Relaxed structures from a DFT study of these cases:
- an O vacancy with added 2 H near the interface of SiO2 on the polar faces of GaN
- an O vacancy near the interface of SiO2 on the polar faces of GaN

They can include metastable forms and reference structures, such as a clean host or a free molecule. Learned potentials proposed many of the starting structures, and made any amorphous part.

A periodic cell (Ga79H8N75O72Si33, charge +2), relaxed in r2SCAN:
267
Lattice="11.4786 0 0 -0.4415 11.4701 0 0.483 -0.349 25.1699" pbc="T T T"
N 2.301 8.873 0.435
N 8.458 7.23 0.517
N 4.595 11.143 0.603
N 9.382 4.209 0.706
N 6.25 4.91 0.743
N 3.222 5.762 0.719
N 0.116 6.508 0.723
N 5.412 8.043 0.686
N 1.893 0.492 0.845
N 10.712 9.594 0.827
N 7.725 10.382 0.845
N 10.317 1.213 0.91
N 7.201 1.952 0.895
N 1.011 3.496 0.852
N 4.114 2.75 0.967
Ga 10.254 7.766 1.248
Ga 4.072 9.377 1.209
Ga 3.722 0.911 1.346
Ga 8.015 5.459 1.263
Ga 1.88 7.091 1.258
Ga 7.199 8.578 1.324
Ga 1.032 10.12 1.311
Ga 6.761 0.141 1.378
Ga 8.98 2.457 1.432
Ga 2.766 4.024 1.43
Ga 11.123 4.767 1.36
Ga 5 6.233 1.362
Ga 0.567 1.731 1.497
Ga 5.885 3.215 1.516
Ga 9.456 10.916 1.494
N 1.901 7.082 3.249
N 10.253 7.812 3.247
N 4.095 9.348 3.221
N 6.76 0.15 3.348
N 3.684 0.919 3.335
N 11.152 4.757 3.326
N 8.064 5.529 3.26
N 4.994 6.29 3.31
N 7.195 8.57 3.285
N 1.024 10.102 3.283
N 0.59 1.708 3.427
N 8.959 2.466 3.394
N 5.878 3.221 3.435
N 2.774 4.01 3.37
N 9.423 10.878 3.425
Ga 9.378 4.272 3.95
Ga 3.222 5.809 3.928
Ga 0.124 6.562 3.891
Ga 8.512 7.294 3.93
Ga 5.419 8.082 3.911
Ga 2.352 8.85 3.921
Ga 10.746 9.573 3.942
Ga 4.553 11.107 3.948
Ga 1.918 0.404 3.957
Ga 10.295 1.201 4.019
Ga 7.198 1.929 4
Ga 4.094 2.71 3.982
Ga 1.007 3.509 3.985
Ga 6.32 5.029 3.966
Ga 7.643 10.347 3.968
N 1.906 0.405 5.931
N 7.189 1.943 5.949
N 4.097 2.722 5.942
N 1.013 3.502 5.931
N 9.377 4.277 5.912
N 6.313 5.032 5.925
N 3.242 5.807 5.882
N 0.133 6.569 5.878
N 8.516 7.311 5.909
N 5.438 8.085 5.898
N 2.354 8.865 5.9
N 10.751 9.594 5.911
N 7.654 10.356 5.94
N 4.563 11.116 5.927
N 10.302 1.198 5.987
Ga 3.672 0.923 6.526
Ga 0.616 1.709 6.538
Ga 8.95 2.487 6.521
Ga 5.875 3.246 6.539
Ga 2.783 4.035 6.512
Ga 11.153 4.779 6.493
Ga 4.997 6.306 6.55
Ga 1.917 7.072 6.49
Ga 10.276 7.832 6.539
Ga 9.429 10.855 6.549
Ga 6.772 0.157 6.561
Ga 8.06 5.542 6.573
Ga 7.199 8.58 6.563
Ga 4.119 9.34 6.558
Ga 1.014 10.103 6.573
N 11.147 4.774 8.446
N 1.943 7.077 8.431
N 6.79 0.164 8.535
N 3.671 0.928 8.492
N 0.646 1.718 8.538
N 8.942 2.487 8.473
N 5.873 3.251 8.504
N 2.777 4.058 8.458
N 5.013 6.305 8.529
N 10.266 7.854 8.519
N 7.215 8.591 8.549
N 9.458 10.876 8.534
N 8.044 5.536 8.554
N 4.13 9.339 8.554
N 0.995 10.105 8.589
Ga 10.301 1.235 8.968
Ga 4.076 2.755 9.038
Ga 0.17 6.574 8.984
Ga 7.184 1.971 9.121
Ga 1.03 3.561 9.065
Ga 9.39 4.261 9.098
Ga 2.337 8.819 9.141
Ga 4.567 11.154 9.1
Ga 1.951 0.399 9.159
Ga 6.277 5.012 9.223
Ga 3.242 5.815 9.156
Ga 8.522 7.304 9.186
Ga 5.471 8.057 9.179
Ga 7.703 10.374 9.176
Ga 10.713 9.593 9.275
N 10.352 1.368 10.931
N 4.013 2.774 10.93
N 0.244 6.55 10.857
N 9.384 4.237 11.05
H 10.129 0.403 11.129
N 7.165 1.959 11.101
N 0.993 3.564 11.086
N 3.256 5.812 11.089
N 2.363 8.83 11.11
N 7.753 10.365 11.116
N 4.548 11.169 11.085
N 8.516 7.265 11.192
N 5.472 8.066 11.244
N 1.963 0.408 11.305
N 6.224 4.971 11.261
Ga 0.662 1.757 11.371
N 10.724 9.475 11.411
Ga 4.122 9.372 11.463
Ga 11.136 4.869 11.553
Ga 6.807 0.145 11.666
Ga 3.792 1.065 11.739
Ga 8.923 2.494 11.669
Ga 5.741 3.131 11.708
Ga 10.365 7.558 11.69
Ga 2.787 4.054 11.761
Ga 8.023 5.454 11.759
Ga 1.909 7.018 11.786
Ga 7.239 8.602 11.795
Ga 1.071 10.025 11.941
Ga 4.919 6.285 11.972
Ga 9.288 10.359 12.431
O 10.672 5.975 13.066
O 4.897 1.991 13.179
H 2.737 3.914 13.283
H 1.689 6.927 13.292
O 9.056 2.016 13.438
O 6.168 11.222 13.406
O 8.216 5.208 13.546
O 7.803 9.17 13.566
O 1.316 9.745 13.712
O 4.772 6.456 13.799
Si 9.569 0.687 14.127
Si 9.637 5.476 14.225
Si 6.988 10.339 14.451
Si 4.987 2.328 14.79
O 6.082 3.546 14.843
O 10.173 4.088 14.892
O 3.433 10.601 14.948
O 3.028 8.023 15.005
Si 2.269 9.454 14.975
O 8.62 -0.179 15.097
Si 3.883 6.647 15.142
O 10.679 1.417 15.331
O 3.544 2.812 15.336
O 2.826 5.39 15.283
O 9.667 6.676 15.306
O 1.024 3.325 15.633
O 5.925 9.993 15.614
O 5.466 1.067 15.678
Si 10.944 3.129 15.892
Si 2.532 3.932 15.915
H 10.93 0.758 16.012
O 7.364 5.777 16.004
Si 4.648 10.976 15.96
Si 6.769 4.251 16.139
O 1.411 9.613 16.32
Si 8.533 6.848 16.44
O 4.755 6.723 16.547
O 8.216 8.44 16.598
O 7.913 3.237 16.667
O 10.398 10.001 16.887
O 5.597 4.365 17.253
O 10.35 3.092 17.388
O 2.578 4.043 17.496
Si 8.928 9.597 17.508
O 4.188 10.763 17.482
Si 0.399 9.627 17.551
O 7.9 10.826 17.711
Si 5.247 5.847 17.853
O 9.111 6.394 17.872
Si 8.798 3.078 18.021
O 0.422 8.191 18.307
O 0.825 10.838 18.549
O 6.599 6.302 18.676
O 8.543 1.694 18.778
Si 2.684 4.821 18.901
O 4.038 5.72 18.907
Si 4.772 -0.182 19.02
Si 7.889 0.23 19.02
O 9.321 9.139 19.007
O 8.413 4.26 19.057
O 1.406 5.797 19.092
Si 8.138 5.87 19.069
O 6.306 0.3 19.178
O 3.859 1.143 19.227
Si 0.941 7.278 19.563
O 2.765 3.622 19.956
O 3.925 10.049 19.996
Si 1.106 -0.167 20.113
O 2.241 7.995 20.19
Si 3.052 2.075 20.303
O 8.041 10.986 20.349
O 1.583 1.353 20.382
Si 9.355 10.047 20.371
O 8.592 6.523 20.46
O 10.589 11.082 20.478
O 11.205 7.083 20.634
Si 2.8 9.327 20.93
O 1.557 10.357 21.056
Si 9.749 7.301 21.301
O 9.434 8.884 21.465
O 3.972 2.191 21.619
O 5.328 0.043 22.328
O 3.218 8.89 22.436
Si 4.833 1.495 22.787
O 9.653 6.731 22.832
O 5.72 8.976 23.398
O 6.059 2.252 23.54
O 4.914 4.475 23.509
O 11.071 4.594 23.543
O 1.097 7.672 23.522
O 9.773 2.237 23.626
O 8.367 4.429 23.637
O 2.325 5.065 23.558
O 1.118 1.2 23.725
O 6.971 6.575 23.655
O 7.791 -0.237 23.798
O 4.277 6.924 23.803
O 8.324 8.645 23.832
Si 2.286 8.709 23.775
Ga 5.602 10.717 23.77
O 9.915 10.662 23.815
O 3.694 1.088 23.937
Ga 0.759 5.914 23.928
Si 8.525 7.058 23.948
O 1.684 10.226 23.862
Si 9.794 3.779 24.047
Ga 6.605 4.017 23.955
Ga 10.856 0.904 24.101
Si 3.776 5.397 24.089
Si 5.735 7.577 24.082
Si 8.449 10.181 24.241
Si 2.322 0.307 24.252
H 7.66 1.572 25.038
H 1.501 3.095 24.998
H 11.136 9.365 24.979
H 4.668 2.422 25.12

A periodic cell (Ga79H8N75O72Si33, charge +2), relaxed in r2SCAN:
267
Lattice="11.4786 0 0 -0.4415 11.4701 0 0.483 -0.349 25.1699" pbc="T T T"
N 2.296 8.884 0.442
N 8.453 7.241 0.527
N 4.594 11.15 0.604
N 9.378 4.217 0.708
N 6.246 4.918 0.748
N 3.219 5.771 0.723
N 0.112 6.517 0.727
N 5.408 8.053 0.692
N 1.888 0.497 0.85
N 10.707 9.603 0.832
N 7.722 10.391 0.843
N 10.315 1.221 0.914
N 7.197 1.96 0.898
N 1.006 3.504 0.856
N 4.109 2.758 0.967
Ga 4.068 9.386 1.219
Ga 3.719 0.918 1.349
Ga 8.011 5.467 1.271
Ga 1.876 7.099 1.267
Ga 10.251 7.775 1.259
Ga 7.194 8.589 1.335
Ga 1.025 10.128 1.325
Ga 6.758 0.149 1.385
Ga 8.977 2.466 1.439
Ga 2.761 4.033 1.435
Ga 11.119 4.775 1.367
Ga 4.996 6.241 1.37
Ga 0.564 1.739 1.505
Ga 5.88 3.222 1.522
Ga 9.452 10.925 1.503
N 4.089 9.359 3.225
N 3.678 0.928 3.337
N 11.147 4.768 3.33
N 8.06 5.539 3.264
N 4.99 6.3 3.314
N 1.896 7.092 3.254
N 10.249 7.822 3.253
N 7.191 8.581 3.29
N 1.018 10.112 3.291
N 6.756 0.159 3.351
N 0.585 1.718 3.432
N 8.955 2.476 3.397
N 5.873 3.23 3.438
N 2.768 4.02 3.373
N 9.418 10.889 3.43
Ga 3.218 5.818 3.934
Ga 0.118 6.571 3.9
Ga 8.507 7.304 3.939
Ga 5.415 8.093 3.919
Ga 2.347 8.86 3.93
Ga 1.913 0.415 3.967
Ga 10.29 1.211 4.029
Ga 7.194 1.939 4.006
Ga 4.088 2.719 3.987
Ga 1.002 3.518 3.992
Ga 9.373 4.281 3.957
Ga 6.316 5.039 3.972
Ga 10.74 9.584 3.954
Ga 7.639 10.357 3.978
Ga 4.548 11.118 3.956
N 1.899 0.417 5.937
N 4.089 2.732 5.944
N 1.006 3.512 5.936
N 9.371 4.287 5.917
N 6.309 5.045 5.927
N 3.236 5.818 5.885
N 0.126 6.581 5.884
N 8.51 7.324 5.915
N 5.433 8.099 5.902
N 2.348 8.877 5.905
N 10.744 9.608 5.919
N 7.651 10.368 5.946
N 4.556 11.128 5.93
N 10.296 1.209 5.992
N 7.184 1.954 5.952
Ga 3.665 0.934 6.534
Ga 8.944 2.498 6.53
Ga 5.868 3.258 6.539
Ga 2.775 4.046 6.517
Ga 11.146 4.79 6.503
Ga 1.911 7.084 6.496
Ga 10.27 7.846 6.548
Ga 6.766 0.167 6.567
Ga 0.609 1.721 6.551
Ga 8.056 5.554 6.58
Ga 4.992 6.319 6.554
Ga 7.194 8.594 6.574
Ga 4.113 9.351 6.566
Ga 1.007 10.115 6.585
Ga 9.422 10.869 6.566
N 1.937 7.09 8.433
N 6.782 0.172 8.535
N 3.661 0.939 8.497
N 0.637 1.731 8.548
N 8.934 2.499 8.479
N 5.861 3.265 8.496
N 2.767 4.071 8.461
N 11.139 4.785 8.454
N 5.008 6.321 8.529
N 10.26 7.871 8.524
N 9.45 10.894 8.549
N 8.04 5.55 8.557
N 7.21 8.61 8.557
N 4.123 9.351 8.558
N 0.988 10.119 8.598
Ga 10.293 1.253 8.991
Ga 4.067 2.768 9.039
Ga 0.162 6.588 8.987
Ga 7.17 1.981 9.115
Ga 1.022 3.573 9.079
Ga 9.381 4.271 9.111
Ga 2.331 8.832 9.148
Ga 4.561 11.166 9.107
Ga 1.941 0.412 9.173
Ga 6.271 5.023 9.218
Ga 3.237 5.829 9.156
Ga 8.516 7.321 9.192
Ga 5.467 8.071 9.187
Ga 7.697 10.392 9.2
Ga 10.705 9.609 9.294
N 3.998 2.786 10.929
N 0.237 6.568 10.856
N 10.339 1.39 10.959
H 10.108 0.422 11.141
N 7.136 1.972 11.076
N 0.984 3.578 11.098
N 9.373 4.245 11.064
N 3.255 5.826 11.086
N 2.36 8.841 11.115
N 7.753 10.394 11.145
N 4.541 11.181 11.085
N 6.221 4.979 11.242
N 8.509 7.288 11.19
N 1.951 0.42 11.316
N 5.473 8.081 11.252
Ga 0.651 1.772 11.405
N 10.714 9.499 11.423
Ga 4.12 9.384 11.469
Ga 11.127 4.888 11.557
Ga 6.799 0.17 11.684
Ga 3.781 1.074 11.739
Ga 8.887 2.501 11.689
Ga 5.729 3.143 11.692
Ga 10.358 7.579 11.698
Ga 2.781 4.071 11.764
Ga 8.012 5.476 11.751
Ga 1.904 7.027 11.785
Ga 7.245 8.629 11.807
Ga 1.062 10.032 11.948
Ga 4.926 6.29 11.959
Ga 9.304 10.421 12.486
O 10.652 6.018 13.051
O 4.879 1.975 13.171
H 2.751 3.936 13.284
H 1.687 6.904 13.289
O 8.786 1.906 13.407
O 6.098 11.193 13.412
O 8.188 5.27 13.539
O 7.771 9.175 13.604
O 1.313 9.698 13.714
O 4.837 6.379 13.792
Si 9.572 0.769 14.206
Si 9.628 5.483 14.204
Si 6.947 10.342 14.447
Si 4.955 2.324 14.777
O 6.06 3.531 14.825
O 10.147 4.088 14.819
O 3.139 8.019 14.911
Si 2.303 9.403 14.941
O 3.418 10.6 14.927
Si 3.934 6.615 15.115
O 8.557 -0.147 15.167
O 10.669 1.496 15.168
O 3.522 2.814 15.322
O 2.843 5.4 15.279
O 9.664 6.675 15.302
O 1.003 3.373 15.549
O 5.434 1.072 15.691
Si 10.926 3.024 15.749
O 5.925 10.028 15.665
Si 2.493 3.935 15.879
O 7.372 5.72 16.013
Si 4.609 10.982 15.953
Si 6.756 4.201 16.125
O 1.502 9.446 16.33
Si 8.524 6.797 16.423
O 4.795 6.701 16.531
O 7.888 3.168 16.636
O 8.168 8.397 16.587
H 8.421 -0.199 16.671
O 10.473 9.778 16.869
O 10.357 3.099 17.287
O 5.601 4.327 17.255
O 2.546 4.035 17.466
Si 9.032 9.431 17.476
Si 0.488 9.53 17.544
O 4.131 10.737 17.47
O 8.065 10.849 17.607
Si 5.259 5.815 17.84
Si 8.852 3.084 17.939
O 9.116 6.412 17.871
O 0.463 8.148 18.388
O 0.88 10.786 18.498
O 8.578 1.687 18.718
O 6.61 6.265 18.678
Si 2.693 4.783 18.877
O 4.039 5.698 18.88
Si 4.78 -0.239 19.003
Si 7.927 0.266 19.024
O 8.449 4.24 19.001
O 9.237 9.089 19.012
O 6.355 0.194 19.053
O 1.42 5.744 19.143
Si 8.154 5.845 19.059
O 3.938 1.113 19.261
Si 0.983 7.222 19.627
O 2.808 3.579 19.921
O 3.963 10.002 19.998
Si 1.148 -0.212 20.055
O 1.616 1.307 20.334
Si 3.08 2.044 20.299
O 2.292 7.93 20.25
O 8.078 10.969 20.293
Si 9.385 10.008 20.361
O 10.62 11.032 20.397
O 8.622 6.482 20.456
O 11.235 7.042 20.687
Si 2.831 9.292 20.946
O 1.577 10.313 21.017
Si 9.765 7.26 21.318
O 9.456 8.855 21.453
O 3.956 2.181 21.64
O 5.351 0.048 22.319
O 3.234 8.914 22.469
Si 4.835 1.488 22.796
O 9.646 6.72 22.85
O 5.735 8.98 23.397
O 6.054 2.256 23.547
O 4.914 4.482 23.512
O 11.069 4.599 23.546
O 1.102 7.674 23.52
O 9.778 2.244 23.623
O 8.361 4.423 23.634
O 2.326 5.07 23.561
O 1.124 1.212 23.727
O 6.973 6.585 23.665
O 7.793 -0.232 23.787
O 4.279 6.931 23.806
Si 2.28 8.718 23.793
O 8.342 8.656 23.823
Ga 5.603 10.719 23.778
O 9.915 10.677 23.804
O 3.704 1.059 23.944
Ga 0.759 5.917 23.936
O 1.659 10.229 23.861
Ga 6.601 4.022 23.966
Si 8.522 7.07 23.963
Ga 10.861 0.915 24.111
Si 9.791 3.784 24.05
Si 3.776 5.405 24.094
Si 5.734 7.585 24.09
Si 8.453 10.192 24.242
Si 2.316 0.306 24.259
H 7.657 1.579 25.041
H 1.496 3.102 25.002
H 11.134 9.374 24.985
H 4.665 2.432 25.121

A periodic cell (Ga79H8N75O72Si33, charge +1, net moment 1 μB), relaxed in r2SCAN:
267
Lattice="11.4786 0 0 -0.4415 11.4701 0 0.483 -0.349 25.1699" pbc="T T T"
N 2.301 8.893 0.436
N 8.461 7.25 0.522
N 4.6 11.162 0.598
N 9.384 4.229 0.703
N 6.253 4.93 0.743
N 3.224 5.782 0.722
N 0.117 6.526 0.726
N 5.415 8.063 0.689
N 1.896 0.509 0.845
N 1.014 3.519 0.85
N 10.716 9.613 0.827
N 7.728 10.4 0.838
N 10.321 1.232 0.904
N 7.203 1.973 0.888
N 4.118 2.773 0.962
Ga 4.075 9.398 1.213
Ga 3.728 0.933 1.344
Ga 8.018 5.478 1.27
Ga 1.881 7.11 1.265
Ga 10.258 7.787 1.257
Ga 7.202 8.598 1.329
Ga 1.034 10.139 1.321
Ga 6.765 0.162 1.377
Ga 8.983 2.478 1.431
Ga 2.769 4.045 1.437
Ga 11.124 4.786 1.367
Ga 5.002 6.251 1.368
Ga 0.57 1.753 1.494
Ga 5.889 3.235 1.519
Ga 9.46 10.936 1.494
N 1.905 7.107 3.249
N 4.099 9.374 3.219
N 6.765 0.179 3.342
N 3.691 0.947 3.327
N 11.156 4.782 3.328
N 8.072 5.553 3.263
N 4.997 6.314 3.312
N 10.261 7.837 3.251
N 7.2 8.594 3.284
N 1.03 10.128 3.285
N 0.595 1.737 3.416
N 8.964 2.494 3.384
N 5.885 3.246 3.434
N 2.778 4.037 3.371
N 9.429 10.903 3.419
Ga 3.225 5.835 3.94
Ga 0.129 6.585 3.902
Ga 8.519 7.319 3.937
Ga 5.423 8.108 3.916
Ga 2.358 8.873 3.929
Ga 1.923 0.438 3.957
Ga 10.3 1.23 4.016
Ga 7.208 1.958 4.008
Ga 4.101 2.737 3.989
Ga 1.011 3.532 3.994
Ga 9.385 4.293 3.965
Ga 6.327 5.054 3.972
Ga 10.751 9.601 3.952
Ga 7.647 10.374 3.967
Ga 4.557 11.137 3.951
N 1.913 0.448 5.915
N 4.108 2.758 5.94
N 1.016 3.529 5.929
N 9.389 4.3 5.924
N 6.323 5.066 5.924
N 3.243 5.84 5.891
N 0.141 6.597 5.882
N 8.527 7.341 5.911
N 5.443 8.114 5.894
N 2.364 8.89 5.9
N 10.76 9.628 5.917
N 7.655 10.388 5.927
N 4.565 11.15 5.921
N 10.306 1.231 5.961
N 7.205 1.978 5.951
Ga 3.672 0.962 6.534
Ga 5.888 3.278 6.545
Ga 2.781 4.062 6.525
Ga 11.168 4.807 6.519
Ga 1.916 7.103 6.512
Ga 10.29 7.861 6.545
Ga 9.428 10.903 6.545
Ga 6.776 0.192 6.559
Ga 0.607 1.736 6.559
Ga 8.971 2.505 6.558
Ga 8.072 5.568 6.58
Ga 5.003 6.334 6.559
Ga 7.204 8.615 6.558
Ga 4.128 9.373 6.562
Ga 1.037 10.151 6.565
N 6.79 0.204 8.52
N 3.675 0.979 8.486
N 0.628 1.74 8.516
N 8.972 2.502 8.504
N 5.895 3.292 8.502
N 2.774 4.089 8.457
N 11.17 4.809 8.463
N 5.018 6.335 8.531
N 1.934 7.115 8.461
N 10.285 7.889 8.531
N 7.214 8.63 8.532
N 9.443 10.918 8.502
N 8.062 5.57 8.554
N 4.142 9.376 8.551
N 1.044 10.172 8.559
Ga 4.091 2.804 9.033
Ga 0.173 6.589 9.041
Ga 10.328 1.241 9.116
Ga 7.2 2.003 9.128
Ga 1.029 3.546 9.121
Ga 9.416 4.288 9.111
Ga 2.354 8.867 9.136
Ga 4.569 11.204 9.095
Ga 1.942 0.494 9.206
Ga 6.296 5.05 9.231
Ga 3.242 5.841 9.164
Ga 8.512 7.347 9.162
Ga 5.48 8.087 9.19
Ga 10.752 9.682 9.165
Ga 7.697 10.414 9.176
N 4.049 2.842 10.918
N 10.338 1.258 11.033
N 9.41 4.268 11.048
N 0.184 6.624 10.956
N 7.177 2.001 11.109
N 1.011 3.576 11.057
N 3.247 5.869 11.091
N 2.394 8.879 11.134
N 7.755 10.427 11.112
N 4.563 11.22 11.07
N 8.524 7.343 11.177
N 5.499 8.104 11.222
N 10.79 9.676 11.24
N 1.991 0.495 11.26
N 6.266 5.031 11.266
Ga 10.329 7.837 11.438
Ga 4.173 9.419 11.444
Ga 8.978 2.484 11.599
Ga 11.181 4.855 11.625
Ga 6.806 0.19 11.694
Ga 3.792 1.128 11.707
Ga 5.764 3.186 11.698
Ga 2.766 4.085 11.745
Ga 1.118 10.156 11.747
Ga 0.584 1.824 11.846
Ga 8.084 5.507 11.758
Ga 1.903 7.06 11.816
Ga 7.272 8.689 11.866
Ga 9.489 11.029 11.916
Ga 4.932 6.327 11.956
O 4.882 2.007 13.162
H 2.796 3.999 13.266
O 11.06 5.439 13.345
H 1.72 7.031 13.324
O 6.139 11.242 13.425
O 8.868 1.983 13.516
O 8.375 5.214 13.512
O 7.381 8.904 13.681
O 4.756 6.373 13.792
O 1.236 9.703 13.77
H 8.96 2.767 14.12
Si 9.694 0.601 14.178
H 0.36 9.793 14.174
Si 9.783 5.289 14.284
Si 6.927 10.265 14.429
Si 4.916 2.356 14.765
O 6.067 3.522 14.847
O 3.397 10.598 14.907
O 3.101 8.002 15.002
O 8.242 11.099 14.985
O 9.878 3.84 15.052
Si 3.901 6.569 15.143
Si 2.345 9.393 15.07
O 10.669 1.362 15.257
O 3.461 2.844 15.264
O 2.76 5.404 15.31
O 9.773 6.528 15.341
O 0.903 3.376 15.644
O 5.349 1.109 15.696
O 5.889 10.074 15.672
Si 10.874 2.867 15.902
Si 2.422 3.923 15.886
O 7.422 5.638 16.019
Si 4.603 11.014 15.958
Si 6.771 4.144 16.178
O 1.4 9.521 16.328
Si 8.591 6.719 16.427
O 4.772 6.644 16.545
O 8.212 8.3 16.582
O 7.835 3.058 16.721
O 10.404 9.783 16.83
O 5.587 4.285 17.274
O 10.32 2.91 17.438
O 4.043 10.745 17.444
O 2.571 3.979 17.47
Si 8.926 9.475 17.463
Si 0.368 9.534 17.567
O 7.927 10.728 17.675
Si 5.249 5.767 17.861
O 9.132 6.3 17.89
Si 8.784 2.937 18.043
O 0.462 8.115 18.339
O 0.777 10.768 18.535
O 6.603 6.213 18.686
O 8.48 1.582 18.843
Si 2.671 4.743 18.876
O 4.026 5.647 18.902
Si 4.716 -0.256 18.991
Si 7.863 0.1 18.985
O 9.331 9.05 18.977
O 6.272 0.137 19.095
O 8.402 4.156 19.052
O 1.396 5.715 19.091
Si 8.146 5.766 19.066
O 3.86 1.095 19.246
Si 0.948 7.185 19.589
O 2.726 3.546 19.935
O 3.859 9.984 19.972
Si 1.058 -0.244 20.101
O 2.252 7.877 20.243
Si 3.029 2.012 20.307
Si 9.328 9.957 20.337
O 7.98 10.839 20.323
O 1.577 1.257 20.398
O 8.599 6.417 20.467
O 10.534 11.03 20.455
O 11.208 6.992 20.653
Si 2.761 9.254 20.931
O 1.478 10.235 21.03
Si 9.743 7.22 21.296
O 9.432 8.804 21.438
O 3.944 2.172 21.624
O 5.332 0.044 22.321
O 3.21 8.889 22.447
Si 4.832 1.494 22.782
O 9.648 6.705 22.847
O 5.73 8.987 23.396
O 6.057 2.262 23.523
O 4.91 4.482 23.516
O 11.079 4.598 23.544
O 1.083 7.691 23.534
O 9.779 2.249 23.623
O 8.364 4.424 23.633
O 2.327 5.09 23.559
O 1.128 1.219 23.724
O 6.977 6.59 23.663
O 7.797 -0.224 23.788
O 4.288 6.935 23.804
Si 2.276 8.724 23.786
O 8.343 8.66 23.822
Ga 5.609 10.729 23.768
O 9.923 10.677 23.806
O 3.705 1.087 23.944
Ga 0.754 5.929 23.934
O 1.681 10.244 23.855
Si 9.796 3.79 24.047
Ga 6.604 4.025 23.957
Si 8.53 7.074 23.956
Ga 10.864 0.919 24.099
Si 3.778 5.414 24.094
Si 5.741 7.592 24.088
Si 8.457 10.197 24.235
Si 2.325 0.32 24.256
H 7.663 1.592 25.031
H 1.505 3.124 24.995
H 11.143 9.38 24.979
H 4.669 2.449 25.115
